{"compound": "Nb6NiLi5O18", "space_group": "P3, #143", "method": "r2SCAN meta-GGA", "mean surface energy of the equilibrium shape [J/m²]": 0.94, "share of the equilibrium shape on its main form of face [%]": 78, "flatness of the equilibrium shape": 1, "elongation of the equilibrium shape": 1.07, "sphericity of the equilibrium shape": 0.87, "formation energy of a 5 nm particle [eV per atom]": -2.588}
{"compound": "AgPd2Ba6", "space_group": "P-31m, #162", "method": "r2SCAN meta-GGA", "formation energy [eV per atom]": -0.35}
{"compound": "OsNb2Ti8", "space_group": "C2/m, #12", "method": "r2SCAN meta-GGA", "density [g/cm³]": 6.79, "energy above competing phases [meV/atom]": 30, "cohesive energy [eV/atom]": 5.44, "states at Fermi level [per eV per atom]": 1.09}
{"compound": "V2Sr3O8", "space_group": "R-3m, #166", "method": "r2SCAN meta-GGA", "density [g/cm³]": 4.48, "energy above competing phases [meV/atom]": -90, "cohesive energy [eV/atom]": 6.01}